formula & space group & case & functional & remark & result & expt. \\
\hline
Ag$_3$AlO$_4$ & P$\bar{4}$3n & (310) facet & DFT (r2SCAN) & perhaps lowered by a distortion & E$_{surf}$ 0.80 J/m2 & - \\
tin disulfide & R$\bar{3}$m & - & hybrid DFT (HSE06) & - & calculated E$_g$ (direct) 2.19 eV; bandgap calculated with spin–orbit coupling (SOC) 1.96 eV & SnS2 (CdI2 type (C6), P-3m1): smallest direct gap = 2.88 eV (direct transition, optical absorption); SnS2 (P-3m1): band gap = 2.2 eV (n-type) \\